TaFeNi2 (I4/mmm) by DFT-r2SCAN -> volume 12 Å³ per atom
InAl4N5 (Imm2) by DFT-r2SCAN -> bulk modulus 195 GPa
tetragonal CH4N2Se (P-42_1m), biaxially strained by +2% in the (001) plane by rVV10 -> calculated band gap 3.1 eV
triclinic C8H5BrN2O6 (P-1) by HISS+SOC -> calculated smallest direct gap 4.091 eV
HfPdAu6 (C2) by DFT-PBEsol -> energy of formation -0.3 eV per atom
cubic MgZrPdZn (F-43m) by MS-B86bl -> density of states within about 0.2 eV of the Fermi level 0.503 states/eV per atom, mean Fermi velocity 4.095 10⁵ m/s
trigonal ordered Ga0.625Al0.375Te0.375Se0.625 (P3m1), +1.2% shear, axes [11-20] and [1-100] by rev-vdW-DF2 -> mean electron mass 0.12 electron masses
orthorhombic Ag3GeS4 (Pmn2_1), [001] axis strained uniaxially by -1% by DFT-PBEsol -> reflectance at 589 nm 18.93 %, refractive index at 589 nm 2.498, extinction coefficient at 589 nm 0.298, refractive index at 193 nm 2.213, extinction coefficient at 193 nm 1.586
rhombohedral Sn6NO (R-3), at the lattice parameters of V6NO by DFT-PBEsol -> mean distance to the nearest neighbour 2.001 Å, mean distance from the Sn site to its 2 nearest neighbours 2.004 Å
trigonal antimony telluride (P-3m1), +3% strain along the [1-100] axis, no transverse cell relaxation by rev-vdW-DF2 (remark: doubtful: the gap is so narrow that the bands may be crossed or inverted) -> calculated band gap 0.1 eV [experimental value: unstrained Sb2Te3 (R-3m): band gap 0.3 eV (300 K)]
rhombohedral Ba2BiSbO6, biaxially strained by -0.5% in the (0001) plane by GW (G0W0@HSE06) -> calculated smallest direct gap 4.575 eV, median energy of the optical transitions 9.333 eV
Ru2NiAl2 (I4mm), -1.2% uniaxial strain along [001] by DFT-PBEsol -> density of states within about 0.2 eV of the Fermi level 1.086 states/eV per atom, energy relative to the unstrained cell 0.939 meV/atom, uniaxial stress, positive in tension -2.035 GPa
rhombohedral Hf2Zr2NbN5 (R-3m) by rev-vdW-DF2 (remark: doubtful: it includes the strain energy of another functional's geometry) -> energy of formation -1.9 eV per atom
tetragonal ordered CuGa0.5Al0.5S2 (I-4), [110] axis strained uniaxially by +3% by DFT-PBEsol -> mean electron mass 0.18 electron masses
CsRbNiI5 (Imm2) by optPBE-vdW -> largest spin moment on one atom 0.640 μB
orthorhombic PtPd3 (Cmmm) by PET-OMat-S (machine-learned potential) -> volume 15 Å³ per atom
cubic Sr3GeO5 (P-43m) by RS-DDH -> calculated smallest direct gap 4.854 eV
Rb2AgNiF6 (Fm-3m) by DFT (LDA) -> net moment 0.1 μB per atom
rhombohedral Pt6Ga8Si (R-3) by PBEsol+SOC -> density of states within about 0.4 eV of the Fermi level 0.214 states/eV per atom
rhombohedral ordered In0.2Ga0.2Al0.6P (R3m), biaxially strained by +1.2% in the (0001) plane by DFT-PBEsol -> mean electron mass 0.36 electron masses
rhombohedral CaAgTeCl (R-3m) by rev-vdW-DF2 -> energy of formation -1.4 eV per atom
rhombohedral VTiNbS6 (R3) by r2SCAN+D3(BJ) -> density of states within about 0.2 eV of the Fermi level 0.392 states/eV per atom, spin polarisation near the Fermi level 58.29 %, largest spin moment on one atom 1.375 μB
tetragonal Pd2AuTl (P4_2/mmc) by PET-MAD-S 1.6 (machine-learned potential) (remark: doubtful: it relaxed to a cell whose proportions differ from the given one's by over 8%) -> energy of formation -0.2 eV per atom
monoclinic ordered AlP0.125As0.375Sb0.5 (C2) by optB88-vdW (remark: doubtful: it includes the strain energy of another functional's geometry) -> energy of formation -0.4 eV per atom
triclinic InHSe (P-1) by rev-vdW-DF2 -> bulk modulus 11 GPa
tetragonal VPd5As (P4/mmm) by DFT-PBEsol -> density of states within about 0.2 eV of the Fermi level 0.845 states/eV per atom, spin polarisation near the Fermi level 61.60 %, largest spin moment on one atom 1.586 μB, magnetocrystalline anisotropy (positive for an easy axis) 0.040 meV/atom, magnetocrystalline anisotropy per volume (positive for an easy axis) 0.421 MJ/m³, orbital moment of the most magnetic element 0.025 μB
orthorhombic Zr2PdSi2 (Immm) by DFT-PBEsol -> energy of formation -1.0 eV per atom
tetragonal Y2Co4Si3P (P4mm), magnetic ordering: ferromagnetic by SOGGA -> calculated band gap 0.0 eV
triclinic MnAu2Ag6 (P-1), [100] axis strained uniaxially by +1% by DFT-HSE06 -> calculated band gap 0.0 eV
rhombohedral La3Au3AsP2H3 (R3) by DFT-PBEsol (remark: doubtful: the gap is so narrow that the bands may be inverted) -> hole mass (harmonic mean over directions) 0.100 m_e
rhombohedral Cs3Rb2CuBiSb (R3m), at a pressure of 2 GPa by DFT-r2SCAN -> calculated smallest direct gap 1.615 eV
monoclinic W2MoS4Te2 (Cm), +2% strain along the [010] axis, no transverse cell relaxation by HSE06+D3(BJ) -> calculated band gap 1.2 eV